formula; case; functional; remark; result
amorphous InGaZnO4; "O atom (bonded to 1 Ga and 3 Zn; 3.96 Å from the defect) at an O vacancy holding one H (charge -1; as H on metal; the missing O was bonded to 3 In and 1 Ga; nearest metals In at 1.6 Å, In at 1.8 Å, In at 2.2 Å, Zn at 3.5 Å and Ga at 3.6 Å)"; LAK on r2SCAN geometries; "such values missed their lab check; a learned potential made the glass; metals trap two of the electrons, and in HSE06 such forms are almost never as stable as charge +1"; ¹⁷O quadrupolar coupling constant C_Q 1.12 MHz
OH-terminated α-cristobalite SiO₂(101) with 4.9 single Si-OH groups per nm²; "band of the antisymmetric Ru-C stretch of CH bonded to two C and Ru (mixed with the skeletal bend at CH bonded to two C and Ru; one mode per cell) at the reacting site after the step O-H* + Ru(EtCp)(dmpd) → O-Ru(EtCp)* + Hdmpd (dmpd = 2,4-dimethylpentadienyl), A_cell = 1.6 nm²"; rev-vdW-DF2; "such values missed their lab check in r2SCAN+rVV10; the product may have lower forms"; harmonic frequency ω 476 cm-1
vacuum-separated HfO₂ (111) slab containing 3 cation planes and constructed from the nonpolar orthorhombic structure (space group Pbcn); indexed with a = 4.9 Å, b = 5.7 Å, c = 5.2 Å, no adsorbates; r2SCAN+rVV10; "not checked against measurements; it may have no barrier to the lower form; only metastable"; "surface energy γ (mean of both faces) 1.69 J/m2; relative energy with the bulk monoclinic (P21/c) phase set to zero 966.2 meV per cation; excess energy over the most stable geometry identified for the same slab 79 meV per cation; absolute difference in E_vac between the top and bottom surfaces 0.00 eV"